First-principles data

compound, symmetry, case, theory, result, measured
rhombohedral ReAg2Cl6, #148, "two-dimensional crystal, 2-layer stack", DFT-PBE, maximum local spin moment 2.568 Bohr magnetons, -
monoclinic TaW(010) surface, #10, 6.8 Å thick film, DFT-r2SCAN, surface energy per unit area 3.11 J/m2, -
WMo, C2/m, "neutral Mo vacancy (next to 4 Mo and 4 W), 24-atom cell", DFT-PBEsol, density of electronic states g(E) within roughly 0.4 eV on either side of the Fermi level 0.581 states/eV per atom, -
ZrOS, P213, "(001) surface, 8.5 Å film", HSE06@PBE, calculated E_g 3.26 eV, -
hexagonal Ti3V2Si3, #193, -, PET-MAD-S 1.6 (machine-learned potential), cell volume per atom 14.3 Å³ per atom, -
diamond cubic elemental silicon, -, -, DFT-PBE, bulk modulus 89 GPa, "bulk modulus 97.9 GPa (diamond, isothermal)"
monoclinic TiSiN2O(010) surface, #9, 8.7 Å thick film, DFT (LDA), conduction band minimum below the vacuum level 3.71 eV, -
Zr2CSn MAX phase, P63/mmc, "neutral Sn vacancy, 32-atom cell, from the pure elements", MACE-MPA-0 (machine-learned potential), defect formation enthalpy ΔH_f 2.14 eV, -
pyrite-type nickel disulphide(001) surface, -, 11.0 Å thick film, DFT-PBE, density of electronic states g(E) within roughly 0.2 eV on either side of the Fermi level 0.680 states/eV per atom, -
tetragonal PdNiGe(001) surface, #129, 18.9 Å thick film, DFT-PBE, mean NN distance 2.440 Å; geometric slab thickness excluding atomic radii 16.75 Å; minimum nearest-neighbour distance 2.384 Å, -
cubic ordered CdTe0.25Se0.75, #215, -, revPBE+D3(BJ), Voigt–Reuss–Hill shear modulus 10.69 GPa; E_Hill 29.92 GPa; CdTe–CdSe mixing energy (F-43m endmembers as reference) 8.458 meV atom⁻¹; ν_H 0.399; longitudinal wave speed c_L in a polycrystal 3.349 km/s; transverse wave speed c_T in a polycrystalline solid 1.372 km/s, -
θ-CuGa2, P4/mmm, "neutral Ga interstitial, 24-atom cell", DFT-PBEsol, maximum host-atom displacement 0.204 Å, -